- tetragonal Sr2IrN2 (strontium iridium nitride) (space group I4/mmm, tetragonal): r²SCAN E_f -0.71 eV/atom
- orthorhombic Zr2TaVNb12 intermetallic (space group Imm2, orthorhombic): HSE06 (remark: doubtful: it includes the strain energy of another functional's geometry) E_f 0.09 eV/atom
- trigonal IrNi2Sb6 (iridium nickel antimonide) (space group P-31m, trigonal): SevenNet-l3i5 (machine-learned potential) (remark: doubtful: it relaxed to a cell whose proportions differ from the given one's by over 8%) E_f -0.26 eV/atom
- monoclinic ordered Y4CSe1.5S0.5 (space group C2/m, monoclinic): GGA-PBEsol E_f -1.25 eV/atom
- tetragonal Zr10AlSnSb4 (zirconium aluminum tin antimonide) (space group I422, tetragonal): OFR2 (remark: doubtful: it includes the strain energy of another functional's geometry) E_f -0.73 eV/atom
- triclinic La4SiP2Se (space group P-1, triclinic): GGA-PBEsol E_f -1.45 eV/atom
- orthorhombic Mg2Ir3Zn3 intermetallic (space group Amm2, orthorhombic): MACE-MPA-0 (machine-learned potential) E_f -0.26 eV/atom
- orthorhombic LaScAs2Te2 (space group Pmn21, orthorhombic): WC (remark: doubtful: it includes the strain energy of another functional's geometry) E_f -1.19 eV/atom